orthorhombic lithium rhodium hydride Li3RhH4 (space group Cmcm, #63) by r2SCAN+rVV10 => computed widest gap in the density of states around EF 0.505 eV, computed HOMO-LUMO energy gap ΔEHL 0.505 eV
(010) orthorhombic intermetallic V3Mo surface (space group Cmcm, #63), 8.4 Å film by r2SCAN => electronic density of states near the Fermi level (within about 0.2 eV) 1.242 states/eV per atom
(010) monoclinic nickel tungsten oxide NiWO4 surface (space group P2_1/c, #14), 9.3 Å film by PBEsol => electron affinity 6.1 eV
YPdAs (space group Pnma) by SevenNet-l3i5 (machine-learned potential) => bulk modulus B0 106 GPa
NbW3Mo6 (space group P21/m) by SevenNet-l3i5 (machine-learned potential) (remark: without LO-TO splitting) => highest optical phonon frequency at Γ 217 1/cm
WPd3 (space group Pmmn) by r2SCAN => unit cell dimension a 4.552 angstrom, b 5.403 angstrom, c 4.814 angstrom, density 14.11 g/cm3, ⟨dNN⟩ 2.702 angstrom, closest atom–atom distance 2.701 angstrom
KMgSbBr4Cl2 (space group C2) by PBEsol+D3(BJ) (remark: doubtful: it relaxed to a cell whose proportions differ from the given one's by over 8%) => ΔHf -1.7 eV/atom
monoclinic vanadium tin sulfide VSnS4 (space group C2/m, #12), freestanding sheet, 1 layer by rVV10 => net spin moment 0.1 μB per atom
tetragonal intermetallic WOs2Sn (space group P4/mmm, #123) by r2SCAN => electronic density of states near the Fermi level (within about 0.4 eV) 0.657 states/eV per atom
(110) orthorhombic CuGe3As4 surface (space group Pmn2_1, #31), 10.4 Å film by SCAN+rVV10 => computed smallest direct gap 0.401 eV
YAgSSe (space group P21) by optPBE-vdW (remark: without LO-TO splitting) => highest optical phonon frequency at Γ 274 1/cm
(100) monoclinic intermetallic Fe7Ni3 surface (space group C2/m, #12), 6.3 Å film by HSE06 => electronic density of states near the Fermi level (within about 0.2 eV) 0.369 states/eV per atom, highest spin magnetic moment among all atomic sites 3.373 μ_B
(010) orthorhombic Ag2SbS3 surface (space group Imm2, #44), 11.8 Å film by LDA (remark: doubtful: the cell's symmetry or starting geometry may have kept it from a lower structure) => electronic density of states near the Fermi level (within about 0.2 eV) 0.281 states/eV per atom
(100) tetragonal HfAsP surface (space group P4/nmm, #129), 7.2 Å film by HISS (remark: doubtful: it includes the strain energy of another functional's geometry) => E_surf 1.6 J/m^2
(11-20) rhombohedral intermetallic BaPdNiGa surface (space group R3m, #160), 8.6 Å film by LDA => electronic density of states near the Fermi level (within about 0.2 eV) 0.559 states/eV per atom
trigonal intermetallic IrCo4Ag3 (space group P3m1, #156) by SevenNet-l3i5 (machine-learned potential) => ΔHf 0.2 eV/atom